crystal & space group & system & method & remark & result \\
\hline
SnGe4S2Se3 & R3m & (11-20) slab, 5.9 Å thick & r2SCAN meta-GGA & doubtful: the cells may differ in a second way, such as a distortion that only some of them made, so their differences needn't come from the stated change & ionization energy 4.7 eV \\
ordered Ga0.25Al0.75Sb & Cc & - & DD-RSH-CAM & - & theoretical widest gap near the Fermi level 1.569 eV; theoretical gap between filled and empty levels 1.569 eV \\
Al8GaScN10 & Cm & - & r2SCAN meta-GGA & - & mean electron mass 0.48 m_e \\
Al2Cu2Ca & I4/mmm & Ge replacing Al, site fraction 1/10 & HSE06 hybrid DFT & - & density of states within about 0.4 eV of the Fermi level 0.367 states/eV per atom \\
In2Y6NO & Fm-3m & S replacing N, with 14.3% sulfur & HSE06 hybrid DFT & - & density of states within about 0.4 eV of the Fermi level 0.416 states/eV per atom \\
BiZr6Sb & Pm-3 & Ag replacing Bi, site fraction 1/4 & r2SCAN meta-GGA & - & lattice constant a 5.635 Å; mean distance from the doped site to its 12 nearest neighbours 3.125 Å; change in volume per atom -0.827 % \\
TlCdSbCl6 & P312 & (11-20) surface, 13.7 Å film & HSEsol & - & theoretical band gap 4.1 eV \\
RhHfSi & Pnma & (001) slab, 11.1 Å thick & MS0 & - & density of states within about 0.2 eV of the Fermi level 0.753 states/eV per atom \\